[GGA-PBEsol] InMgRuZr (P4mm, no. 99), +1.5% uniaxial strain along [110]: average strain perpendicular to the loading direction = -0.560 %
[GGA-PBE] MgSiO3 (R3c), -1.5% uniaxial strain along [0001]: average strain perpendicular to the loading direction = 0.262 %
[GGA-PBEsol] hexagonal O₃W (P6/mmm, no. 191), +3% uniaxial strain along [1-100]: average strain perpendicular to the loading direction = -0.379 %
[GGA-PBEsol] Al₄Ni₃Pt (P4/mmm, no. 123), -4.5% uniaxial strain along [110]: average strain perpendicular to the loading direction = 1.775 %
[rVV10] 2H-MoTe₂ (P6₃/mmc, no. 194), +2.4% uniaxial strain along [1-100]: average strain perpendicular to the loading direction = -0.549 %
[GGA-PBE] GaO₄TlZn (R3m, no. 160), -1% uniaxial strain along [11-20]: average strain perpendicular to the loading direction = 0.352 %
[GGA-PBEsol] CdZnS2 (P3m1), -2.4% uniaxial strain along [0001]: average strain perpendicular to the loading direction = 0.783 %
[GGA-PBEsol] GdOPZn (R3̄m, no. 166), -0.5% uniaxial strain along [1-100]: average strain perpendicular to the loading direction = 0.133 %
[GGA-PBEsol] In3Ga2P5 (R3m), -0.75% uniaxial strain along [11-20]: average strain perpendicular to the loading direction = 0.193 %
[GGA-PBEsol] ordered Ge₁.₅Si₁.₅N₄ (R3̄m, no. 166), +2.4% uniaxial strain along [0001]: average strain perpendicular to the loading direction = -0.250 %
[DFT-LDA] CCrTaW (P3̄m1, no. 164), -2.4% uniaxial strain along [0001]: average strain perpendicular to the loading direction = 0.630 %
[GGA-PBEsol] CuMnSb (I4̄m2, no. 119), +2% uniaxial strain along [110]: average strain perpendicular to the loading direction = -0.787 %